| Compound | Case | Functional | Remark | Oxygen K-edge XAS onset (0.25 Mb cross-section threshold) [eV] | Centre of gravity of the oxygen K-edge X-ray absorption spectrum over 528–548 eV [eV] | O K-edge XAS peak position (1st of 4 peaks) [eV] | Energy of the 2nd of 4 maxima in the oxygen K-edge X-ray absorption spectrum [eV] | O K-edge absorption peak energy (3rd of 4 peaks) [eV] | O K-edge NEXAFS peak position (4th of 4) [eV] |
|---|---|---|---|---|---|---|---|---|---|
| amorphous InGaZnO4 (cooled at 3 K/ps) | O atom (neighbours Zn at 1.92 Å (which has 4 O), Zn at 1.96 Å (4 O), In at 2.27 Å (5 O), In at 2.27 Å (6 O); 2.49 Å from the defect) at an O vacancy (charge +2; the missing O was bonded to 2 In and 1 Zn; nearest metals In at 2.2 Å, Zn at 2.5 Å, Ga at 2.9 Å, In at 3.4 Å and Zn at 3.5 Å), 1 eV broadening, energy scale calibrated to ZnO's measured peak | r2SCAN with half a core hole | such values missed their lab check; a learned potential made the glass | 531.35 | 538.70 | 532.7 | 535.0 | 538.8 | 542.3 |